First-principles data

Calculations on Co₆Rh [C2/m, no. 12] with r²SCAN yield a net magnetization of 1.74 μ_B/atom.
Calculations on ZrTaFe₇ [Cm, no. 8] with PBEsol yield a net magnetization of 1.30 μ_B/atom.
With HSE06, we obtain for Y₃Co₇Cu₂ [R3̄m, no. 166] a net magnetization of 0.97 μ_B/atom.
With PBEsol, we obtain for Fe₆Pt₅Ni [Immm, no. 71] (biaxially strained by +2% in the (100) plane) a net magnetization of 1.60 μ_B/atom.
With HSE06, we obtain for Cr₂Pd₃Pt₅ [Pm, no. 6] (in the ferromagnetic phase) (remark: doubtful: the cell isn't fully relaxed) a net magnetization of 0.64 μ_B/atom.
Calculations on Co₂PdGeSi₂ [P4/mmm, no. 123] with PBEsol+SOC yield a net magnetization of 0.16 μ_B/atom.
With r²SCAN, we obtain for KMn₂Cl₇ [Cmmm, no. 65] (remark: not the ground state) a net magnetization of 0.80 μ_B/atom.
With HSE06, we obtain for UNi₂P₂ [I4/mmm, no. 139] (ε_[110] = +0.75%, uniaxial) a net magnetization of 0.48 μ_B/atom.
Calculations on MnNi7 [Fm-3m] (at 16 GPa) with r²SCAN yield a net magnetization of 1.01 μ_B/atom.
Calculations on NpP₂ [P4/nmm, no. 129] with LDA+SOC yield a net magnetization of 0.55 μ_B/atom.
Calculations on C₈H₅NiS₅ [P2₁, no. 4] with r²SCAN+D3(BJ) yield a net magnetization of 0.05 μ_B/atom.
With HSE06, we obtain for Fe2WCSn [P4/mmm] (+2% biaxial strain in the (001) plane) a net magnetization of 0.84 μ_B/atom.